Formula	Symmetry	Case	Method	Remark	Result
In2O3 (amorphous)	-	In atom (neighbours O at 2.02, 2.10, 2.14 and 2.22 Å; H at 1.82 Å; nearest metal In at 3.23 Å; 1.82 Å from the defect) at interstitial H (charge -1; as H on metal; nearest metals In at 1.8 Å, In at 1.9 Å, In at 3.2 Å, In at 3.3 Å and In at 3.4 Å)	r2SCAN ΔSCF	not checked against measurements; a learned potential made the glass; usually not the lowest form at this charge; includes a lasting rearrangement of the glass; without the cell's charged background, about 0.2 eV higher per unit of positive charge	In 3d core-level binding energy shift relative to the In average in the defect-free film -0.12 eV
amorphous In-Ga-Zn oxide (In:Ga:Zn = 3:1:1)	-	O atom (bonded to 3 In and 1 Ga; 3.20 Å from the defect) at interstitial H (charge -1; as a hydroxyl; nearest metals Zn at 2.5 Å, Ga at 2.5 Å, Zn at 2.5 Å, In at 2.6 Å and In at 2.8 Å)	LAK on r2SCAN geometries	such values missed their lab check; a learned potential made the glass; it may ionize in a larger cell; metals trap two of the electrons, and in HSE06 such forms are almost never as stable as charge +1; includes a lasting rearrangement of the glass	C_Q (e²qQ/h) of ¹⁷O -2.51 MHz
lone nickel atom on a free-standing one-layer 1T-HfS2 membrane with one missing S atom in the top face	-	-	RPBE on r2SCAN+rVV10 geometries	not checked against measurements	top-to-bottom penetration barrier (E_b) from the as-landed adsorbed state 1.83 eV; penetration barrier from below, relative to the landing site 1.80 eV
SiCl4* on m-ZrO2(001) fluorinated with 7.5 bridging F per nm²	-	adsorbed without dissociation, 0.93/nm²	r2SCAN+rVV10	at best metastable, as a reacted form is lower in r2SCAN+rVV10	shortest bond from adsorbate Cl to surface Zr 3.04 Å; maximum change in Si–Cl bond length upon adsorption 0.032 Å
C	Fd-3m	B on C's site, charge -1	DFT (r2SCAN)	-	d(B–C) for the 4 closest C atoms 1.58 Å; B–C bond-stretching force constant (4 nearest C neighbours) 15.9 eV/Å²
O diffusing outward at the Si-terminated (111) surface of TiSi2 in the C54 structure	-	axes a < b < c, 1.5 O atoms/nm², from its most stable site 2.15 to 4.3 Å deep to that up to 2.15 Å deep	r2SCAN+rVV10 on rescaled rev-vdW-DF2 geometries	not checked against measurements; the clean surface is partly reconstructed	overall activation energy (no ZPE) 0.53 eV
α-quartz silicon dioxide	P3221	zirconium–oxygen complex (Zr_Si–O_i), charge -2, atom: O with 1 Si at 1.71 Å and 1 Zr at 1.96 Å, part of the defect	DFT (r2SCAN)	-	O Bader charge q (ground state) -1.44 e; O Bader charge variation ΔQ with respect to the perfect lattice 0.18 e
CNH2 adsorbed on the Mo (111) facet	-	-	optB88-vdW//rev-vdW-DF2	the same calculation in rev-vdW-DF2 missed its lab check	formation energy referenced to gas-phase CH4, NH3 and H2 0.59 eV
surface reaction RuO(acac)(ads) → Ru(acac)(ads) + O(ads) on Ru(10-11)	-	acac: acetylacetonate	r2SCAN+rVV10//rev-vdW-DF2	the same calculation in rev-vdW-DF2 missed its lab check	forward barrier E_a,fwd, referenced to the adsorbed reactant 0.42 eV
Si(100)-(2×1):Cl with Cl–Si–Si–Cl dimers	-	F atom (in CF2; bonded to C; one of 2 alike) of reacted CF2 (inserted into a surface Si-Si bond), adsorption density 0.85 nm⁻²	PBEsol ΔSCF on r2SCAN+rVV10 geometries	not checked against measurements; other products may be lower	ΔBE(F 1s) vs. F bonded to C in CF2(g) -4.12 eV
lead-doped HfO2, monoclinic P21/c polymorph, 6.25% cation-site substitution, 3.12% of O sites vacant as compensation	-	zero stress, one Hf30Pb2O62 special quasirandom structure (SQS)	HSE06 on r2SCAN+rVV10 geometries	not checked against measurements	top of the occupied states relative to that of the polar Pca2_1 phase, anion-aligned -0.05 eV; conduction band minimum relative to that of the polar Pca21 phase (aligned at the anions) 0.04 eV
trivanadium silicide	Pm-3n	random vacancies on the Si sublattice, concentration 25% on the silicon sublattice, 6.2 per 100 sites overall	r2SCAN on PBEsol geometries	many defects may have changed form on relaxing	DOS at E_F 1.1 states/(eV atom)